According to r2SCAN, Sr3GeO5 [I4cm] (remark: signs depend on the cell's orientation) has a linear electrooptic coefficient r13 (electronic only) of 0.15 pm/V, a linear electrooptic coefficient r33 (electronic only) of -0.32 pm/V and a linear electrooptic coefficient r51 (electronic only) of 0.15 pm/V.
At the r2SCAN and r2SCAN+rVV10 level, C4H12BKO12Sr [P1] (remark: signs depend on the cell's orientation) shows a linear electrooptic coefficient r33 (electronic only) of -0.04 pm/V, a linear electrooptic coefficient r13 (electronic only) of -0.28 pm/V, a linear electrooptic coefficient r22 (electronic only) of 0.19 pm/V, a linear electrooptic coefficient r43 (electronic only) of -0.08 pm/V, a linear electrooptic coefficient r12 (electronic only) of 0.01 pm/V and a linear electrooptic coefficient r41 (electronic only) of 0.23 pm/V.